DFT results

compound & symmetry & functional & average DOS within approximately ±0.4 eV of the Fermi level [states/eV per atom] \\
\hline
Nb$_{6}$AlIn & Pm-3, cubic & GGA-PBE & 1.252 \\